π-phase SnSe was studied in r²SCAN, where its theoretical band gap volume deformation potential equals 0.02 eV, its hydrostatic pressure coefficient of Eg equals -0.8 meV per GPa and its theoretical hydrostatic deformation potential of the lowest direct gap (dE_g^dir/dlnV) equals 0.00 eV. cubic La₂O₃ was studied in r²SCAN, where its theoretical band gap volume deformation potential equals -0.37 eV, its hydrostatic pressure coefficient of Eg equals 3.1 meV per GPa and its theoretical hydrostatic deformation potential of the lowest direct gap (dE_g^dir/dlnV) equals -1.04 eV. Within r²SCAN, MgBeS₂ in I-42d, tetragonal is found to have a theoretical band gap volume deformation potential of 2.86 eV, a hydrostatic pressure coefficient of Eg of -37.9 meV per GPa and a theoretical hydrostatic deformation potential of the lowest direct gap (dE_g^dir/dlnV) of 2.86 eV.